Computed values

At the PBEsol on HSE06 geometries level, the Mn_Ga-Sc_Ga associate in GaN (gallium nitride) (charge +2, spin 1, about Cs symmetry, nucleus: Ga with 4 N at 1.92 to 2.08 Å, 3.19 Å from the atom with the most spin) (remark: the isotropic part lacks core polarization) shows a Fermi contact term for ⁶⁹Ga of 25.1 MHz and a b(⁶⁹Ga) (axial hf term, A∥ = a + 2b) of 2.32 MHz.

At the transition-state theory on r²SCAN+rVV10 level, the reaction N-Ti(NMe2)3* + N2H4 → N-Ti(NMe2)2(NHNH2)* + HNMe2 (co-reactant's ligand exchange; following N-H* + Ti(NMe2)4 → N-Ti(NMe2)3* + HNMe2; the grafted Ti is bonded to one NH of the surface) on β-Si3N4(0001) functionalized with 6.0 NH2 and 6.0 NH per square nanometer (cell area 1.50 nm²) (remark: this method missed its lab check on barriers) shows a log10 of the first-order rate constant in s⁻¹ for barrier crossing from the adsorbed state at 300 °C of 5.5 and a log10 of the first-order rate constant in s⁻¹ for barrier crossing from the adsorbed state at 400 °C of 6.6.

At the r²SCAN ΔSCF on r²SCAN+rVV10 geometries level, an Al atom (in C4H10AlO; bonded to O and C, and to 2 Ir of the surface) of the adsorbed product of the step AlMe2(OiPr) → AlMe(OiPr)* + Me* on pristine Ir(111) (surface coverage 0.98 nm⁻²) (remark: not checked against measurements; the product may have lower forms) shows a core-level Al 2p3/2 binding-energy shift (relative to Al bonded to O and 2 C in gaseous AlMe2(OiPr), after adding the adsorbate-free surface's work function) of -1.44 eV, an initial-state part of the Al 2p3/2 shift (relative to Al bonded to O and 2 C in gaseous AlMe2(OiPr), after adding the adsorbate-free surface's work function) of 1.56 eV and a final-state (screening) part of the Al 2p3/2 shift (relative to Al bonded to O and 2 C in gaseous AlMe2(OiPr), after adding the adsorbate-free surface's work function) of -3.00 eV.

According to HSE06, the Mg_Si-Sc_Si associate in 4H-SiC (4H polytype, charge -1, spin 1, on the hexagonal site of Si and the quasi-cubic site of Si, about C1 symmetry, nucleus: Si with 4 C at 1.80 to 1.89 Å, 1.8 Å from the atom with the most spin) (remark: the ground state is unsure) has a Voronoi spin population of the atom of 0.005 electrons, a spin-up minus spin-down s occupation in the atom's PAW sphere of -0.003 electrons, an integrated p spin density inside the atomic PAW sphere of -0.009 electrons and an integrated d spin density inside the atomic PAW sphere of 0.011 electrons.

According to r²SCAN, an In atom (with a share of the trapped electrons; neighbours O at 2.10, 2.28 and 2.30 Å; nearest metal Zn at 2.63 Å; 2.08 Å from the defect) at an O vacancy holding one H (charge -1; as H on metal; the missing O was bonded to 2 In and 2 Zn; nearest metals Zn at 1.8 Å, Zn at 2.0 Å, In at 2.1 Å, In at 2.6 Å and Zn at 3.8 Å) in amorphous InGaZnO4 (a-InGaZnO4) (remark: not checked against measurements; a learned potential made the glass; it may ionize in a larger cell; metals trap two of the electrons, and in HSE06 such forms are almost never as stable as charge +1; without the cell's charged background, about 0.2 eV higher per unit of positive charge; with the core hole its sign may differ) has an initial-state In 1s core-level binding energy shift relative to the In average in the defect-free film of -0.10 eV and an In 1s BE shift (initial state only, same atom, defective minus pristine) of -0.16 eV.

At the LAK on r²SCAN geometries level, an O atom (bonded to 3 In; 3.82 Å from the defect) at interstitial H (charge -1; as H on metal; nearest metals In at 1.7 Å, In at 2.7 Å, In at 2.9 Å, In at 3.3 Å and In at 3.4 Å) in amorphous In-Ga-O with In:Ga = 2:1 (remark: such values missed their lab check; a learned potential made the glass; usually not the lowest form at this charge; includes a lasting rearrangement of the glass) shows an electric quadrupole coupling constant C_Q of the O-17 nucleus of 4.73 MHz.

According to optB88-vdW//rev-vdW-DF2, SiI2 adsorbed on Ni-terminated δ-Ni2Si(100) (axes b < a < c) precovered with 13.4 Si per nm² (supercell area of 1.05 nm²) (remark: the same calculation in rev-vdW-DF2 missed its lab check on clean surfaces; the surface itself rearranges; a bond is so stretched that an adsorbate may be little more than its pieces; the clean surface was searched harder than the layer) has a change in adsorption energy relative to the clean surface (positive = weaker binding) of 1.22 eV.

According to PBE0-D3(BJ)//ωB97X-D3(BJ), the gas-phase dissociative electron attachment e⁻ + Hf(NMe2)3(OAc) → Hf(NMe2)2(OAc)⁻ + NMe2 (remark: not checked against measurements) has an E_th (thermochemical, 0 K) of 3.77 eV.

According to HISS, an interstitial N2 molecule in a-InGaZnO of composition In:Ga:Zn = 2:3:1 (remark: a learned potential made the glass; not checked against measurements; a lower hop is often missed; one hop doesn't show how mobile it is) has a N2 migration barrier standard deviation (lowest single hop per site, over sites next to voids, defect charge 0) of 0.82 eV.

According to BEEF-vdW on rescaled rev-vdW-DF2 geometries, scandium substituted for one silicon atom 0.4 Å beneath the scandium-terminated (010) surface of ScSi (axis convention c < a < b) (remark: the same calculation in rev-vdW-DF2 missed its lab check on pure metals; run without spin, though it may be magnetic) has a substitution energy of Sc for Si relative to bulk Sc and bulk Si of 2.56 eV.

At the rev-vdW-DF2 on r²SCAN+rVV10 geometries level, one triplet O2 molecule in amorphous Ta2O5 (at one cell's lowest site, centred 3.24 Å from the nearest atom of the undisturbed glass, closest contact O to O 2.95 Å) (remark: not checked against measurements; a learned potential made the glass; the search can miss sites where the gas takes an electron or reacts) shows an E_sol (vs. free gas, < 0 if bound) of -0.29 eV.

At the PBEsol on HSE06 geometries level, a Si dangling bond (backed by three Si) (charge -1; 0.5 Å into the Si from the interface; nearest its centre are Si at 0.0 Å, Si at 2.3 Å and Si at 2.4 Å) in a stack of SiO2/Si(001) interface (remark: atoms' shifts narrowly missed their lab check; one small model of the interface) shows an initial-state contribution to the defect-induced O 1s binding-energy shift ΔE_B, averaged over 2 atoms at a distance of 3.9 Å from the defect center of -0.29 eV and a Si 2p ΔBE due to the defect (initial state, single atom, r = 4.0 Å from the defect centre) of -0.38 eV.